First-principles data

## Ga2Mg2S3Te2 in P-3m1
r²SCAN+rVV10 results
net moment: 0.00 μB/atom